First-principles data

bare Si(100), with buckled dimers (p(2×2)), Si atom (in ClH2Si; bonded to 2 H and Cl, and to Si of the surface) of reacted SiH2Cl2 (split into ClH2Si (on Si) and Cl (on Si)), coverage 0.85 per nm² by r2SCAN ΔSCF on r2SCAN+rVV10 geometries (remark: not checked against measurements; other products may be lower) => ΔBE(Si 2p3/2) vs. Si bonded to 2 H and 2 Cl in SiH2Cl2(g) -2.82 eV, initial-state Si 2p3/2 binding-energy shift vs. Si bound to 2 H and 2 Cl in SiH2Cl2(g) -0.57 eV, final-state component of the Si 2p3/2 CLS vs Si bonded to 2 H and 2 Cl in SiH2Cl2(g) -2.25 eV
clean C54 TiSi2(001) surface, Si atom (in SiH2; bonded to 2 H, and to 2 Si and Ti of the surface) of reacted SiH2I2 (split into SiH2 (on Si and Ti) and 2 × I (on Ti)), adsorbate coverage of 0.64 per nm² by PBEsol ΔSCF on r2SCAN+rVV10 geometries (remark: not checked against measurements; the thin slab distorts; the surface is metastable, as it has a lower form; other products may be lower) => work-function-corrected Si 2p3/2 BE shift (adsorbate-free surface Φ added) relative to Si coordinated by 2 H and 2 I in gas-phase SiH2I2 -4.61 eV
amorphous SiO2 with 4.1 OH per nm², Si atom (in ClH2OSi; bonded to H, O and Cl, and to O of the surface) of the adsorbed product of the step O-SiHCl2* + H2O → O-SiHCl(OH)* + HCl (earlier: SiHCl3 binds at O-H and loses Cl as HCl), coverage 0.69 per nm² by HSE06 ΔSCF on r2SCAN+rVV10 geometries (remark: not checked against measurements; one small patch, and a learned potential made the glass; the surface is metastable, as it has a lower form; the product may have lower forms) => Si 2p3/2 CLS (ref. Si bonded to H and 3 Cl in SiHCl3 gas) -1.00 eV
O-covered Ir(111) (0.25 ML, fcc sites, 2×2), Si atom (in Cl3Si; bonded to 3 Cl, and to O of the surface) of reacted Si2Cl6 (split into Cl2Si (on Ir and O), Cl3OSi (with O from the slab, on Ir) and Cl (on Ir)), adsorbate coverage of 0.98 per nm² by r2SCAN ΔSCF on r2SCAN+rVV10 geometries (remark: not checked against measurements; other products may be lower) => binding-energy shift ΔEB of the Si 2p3/2 level from that of Si bound to 3 Cl and one Si in gaseous Si2Cl6 after addition of the adsorbate-free surface's work function φ -0.37 eV, Si 2p3/2 core-level shift in the initial-state approximation (referenced to Si bonded to 3 Cl and Si in gas-phase Si2Cl6, with the pre-adsorption work function added) 0.99 eV, final-state contribution to the Si 2p3/2 core-level shift relative to Si bonded to 3 Cl and Si in gas-phase Si2Cl6 after adding the work function of the adsorbate-free surface -1.36 eV
surface-hydroxylated (0001) α-Al2O3 (areal density of bridging OH = 15.3 nm⁻²), Si atom (bonded to 2 Cl, and to O of the surface) of intact adsorbed SiCl2, adsorbate coverage of 0.73 per nm² by PBEsol ΔSCF on r2SCAN+rVV10 geometries (remark: not checked against measurements) => Si 2p3/2 core-level shift with respect to Si bound to 2 Cl atoms in gaseous SiCl2 -3.36 eV
bare (0001)-oriented ruthenium surface, Si atom (bonded to N and 3 C) of intact adsorbed SiMe3(NMe2), adsorbate coverage of 0.99 per nm² by RPBE ΔSCF on r2SCAN+rVV10 geometries (remark: not checked against measurements; the hole is probably overscreened in this small cell) => core-level Si 2p3/2 binding-energy shift (relative to Si bonded to N and 3 C in gaseous SiMe3(NMe2), after adding the adsorbate-free surface's work function) 0.17 eV
clean (110) surface of RuAl, Si atom (bonded to C and 3 Cl) of intact adsorbed SiMeCl3, adsorbate coverage of 1.00 per nm² by RPBE ΔSCF on r2SCAN+rVV10 geometries (remark: not checked against measurements; at best metastable, as a reacted form is lower) => core-level Si 2p3/2 binding-energy shift (relative to Si bonded to C and 3 Cl in gaseous SiMeCl3, after adding the adsorbate-free surface's work function) -1.59 eV
hydroxylated monoclinic HfO2(-111) surface (2.3 terminal OH/nm², 2.3 bridging OH/nm²), Si atom (bonded to 3 H and N, and to O of the surface) of intact adsorbed SiH3(NiPr2), adsorbate coverage of 0.76 per nm² by PBEsol ΔSCF on r2SCAN+rVV10 geometries (remark: not checked against measurements) => Si 2p3/2 binding energy shift relative to Si bonded to 3 H and N in gas-phase SiH3(NiPr2) -0.61 eV
bare, unpassivated NiSi(010) (space group No. 62, Pnma setting, b shortest), Si atom (in C3H9Si; bonded to 3 C, and to Si of the surface) of reacted SiMe3Cl (split into C3H9Si (on Si) and Cl (on Si)), adsorbate coverage of 0.89 per nm² by RPBE ΔSCF on r2SCAN+rVV10 geometries (remark: not checked against measurements; the thin slab distorts; the surface is metastable, as it has a lower form; other products may be lower) => Si 2p3/2 XPS chemical shift vs. Si bonded to 3 C and Cl in TMCS vapor with the work function of the adsorbate-free surface added -2.80 eV
clean (100) surface of TiN, Si atom (bonded to 2 N and 2 C) of intact adsorbed SiMe2(NMe2)2, adsorbate coverage of 0.86 per nm² by PBEsol ΔSCF on r2SCAN+rVV10 geometries (remark: not checked against measurements; the hole is probably overscreened in this small cell) => core-level Si 2p3/2 binding-energy shift (relative to Si bonded to 2 N and 2 C in gaseous SiMe2(NMe2)2, after adding the adsorbate-free surface's work function) -0.10 eV
clean (110) surface of NiAl, Si atom (bonded to 3 H, and to 2 Ni of the surface; one of 2 alike) of intact adsorbed Si2H6, adsorbate coverage of 1.08 per nm² by r2SCAN ΔSCF on r2SCAN+rVV10 geometries (remark: not checked against measurements; partly dissociated, with a bond stretched by over 18%) => binding-energy shift ΔEB of the Si 2p3/2 level from that of Si bound to 3 H and one Si in gaseous Si2H6 after addition of the adsorbate-free surface's work function φ -1.90 eV, Si 2p3/2 core-level shift in the initial-state approximation (referenced to Si bonded to 3 H and Si in gas-phase Si2H6, with the pre-adsorption work function added) 1.11 eV, final-state contribution to the Si 2p3/2 core-level shift relative to Si bonded to 3 H and Si in gas-phase Si2H6 after adding the work function of the adsorbate-free surface -3.01 eV
bare (110)-oriented tungsten surface, Si atom (in C3H9Si; bonded to 3 C, and to 3 W of the surface) of reacted SiMe3Cl (split into C3H9Si (on W) and Cl (on W)), adsorbate coverage of 0.88 per nm² by r2SCAN ΔSCF on r2SCAN+rVV10 geometries (remark: not checked against measurements; other products may be lower) => Si 2p3/2 XPS chemical shift vs. Si bonded to 3 C and Cl in TMCS vapor with the work function of the adsorbate-free surface added -2.14 eV, initial-state part of the Si 2p3/2 shift (relative to Si bonded to 3 C and Cl in gaseous SiMe3Cl, after adding the adsorbate-free surface's work function) 0.63 eV, final-state (screening) part of the Si 2p3/2 shift (relative to Si bonded to 3 C and Cl in gaseous SiMe3Cl, after adding the adsorbate-free surface's work function) -2.77 eV
β-Si3N4(0001) surface with 6.0 NH2 and 6.0 NH groups per nm², Si atom (in C4H11NSi; bonded to 2 H and N, and to N of the surface) of the adsorbed product of the step N-SiH2(NEt2)* + H → N-SiH2(NEtCHMe)* + H2 (earlier: SiH2(NEt2)2 binds at N-H and loses NEt2 as HNEt2), adsorbate coverage of 0.67 per nm² by PBEsol ΔSCF on r2SCAN+rVV10 geometries (remark: not checked against measurements; the product may have lower forms) => core-level Si 2p3/2 binding-energy shift (relative to Si bonded to 2 H and 2 N in gaseous SiH2(NEt2)2) -1.00 eV
bare (0001)-oriented cobalt surface, Si atom (in C3H7ClSi; bonded to C and Cl, and to 2 Co of the surface) of reacted Si(nPr)Cl3 (split into C3H7ClSi (on Co) and 2 × Cl (on Co)), adsorbate coverage of 1.19 per nm² by RPBE ΔSCF on r2SCAN+rVV10 geometries (remark: not checked against measurements; other products may be lower) => core-level Si 2p3/2 binding-energy shift (relative to Si bonded to C and 3 Cl in gaseous Si(nPr)Cl3, after adding the adsorbate-free surface's work function) -4.04 eV
bare non-crystalline InGaZnO4, Si atom (bonded to 3 Cl and Si) of intact adsorbed Si2Cl6, adsorbate coverage of 0.86 per nm² by PBEsol ΔSCF on r2SCAN+rVV10 geometries (remark: not checked against measurements; one small patch, and a learned potential made the glass; at best metastable, as a reacted form is lower) => Si 2p3/2 binding energy shift relative to Si bonded to 3 Cl and Si in gas-phase Si2Cl6 -0.96 eV
AlN(10-10) surface with every topmost Al capped by one OH and every topmost N by one H, Si atom (in Cl3Si; bonded to 3 Cl, and to O of the surface) of reacted SiCl4 (split into Cl3Si (on O) and Cl (with no bond to the surface)), adsorbate coverage of 1.08 per nm² by r2SCAN ΔSCF on r2SCAN+rVV10 geometries (remark: not checked against measurements; the surface is metastable, as it has a lower form; other products may be lower) => Si 2p3/2 core-level shift with respect to Si bound to 4 Cl atoms in gaseous SiCl4 -2.40 eV, initial-state part of BE(Si 2p3/2) − BE(2p3/2 of Si bonded to 4 Cl in SiCl4 gas) -1.55 eV, final-state component ΔE_final of the Si 2p3/2 shift from Si bonded to 4 Cl in SiCl4 gas -0.85 eV
bare (111)-oriented copper surface, Si atom (bonded to H and 3 N) of intact adsorbed SiH(NMe2)3, adsorbate coverage of 1.14 per nm² by RPBE ΔSCF on r2SCAN+rVV10 geometries (remark: not checked against measurements) => core-level Si 2p3/2 binding-energy shift (relative to Si bonded to H and 3 N in gaseous SiH(NMe2)3, after adding the adsorbate-free surface's work function) -0.31 eV
Mo(110)-(2×1)-O (θ = 1/2, 3-fold hollow sites), Si atom (in F3Si; bonded to 3 F, and to O of the surface) of reacted SiF4 (split into F3Si (on O) and F (on Mo)), adsorbate coverage of 0.89 per nm² by RPBE ΔSCF on r2SCAN+rVV10 geometries (remark: not checked against measurements; other products may be lower) => silicon 2p3/2 core-electron binding energy shift (ΔCEBE) from Si bonded to 4 F in gaseous SiF4, after addition of the work function of the surface without adsorbate -2.72 eV